Calculated properties

Within r2SCAN meta-GGA, an O atom (bonded to 2 In, 1 Ga and 1 Zn; to 1 In, 1 Ga and 1 Zn without the defect; 3.36 Å from the defect) at an O vacancy (charge 0; the missing O was bonded to 2 In and 1 Ga; nearest metals In at 1.5 Å, In at 2.0 Å, Ga at 2.9 Å, Ga at 3.2 Å and In at 3.2 Å) in low-density amorphous structure of InGaZnO4 at 5.53 grams per cubic centimetre (remark: such values missed their lab check; a learned potential made the glass) is found to have a ¹⁷O quadrupole coupling C_Q (eQV_zz/h) of 4.52 MHz and an asymmetry parameter of the nuclear quadrupole interaction of 0.50.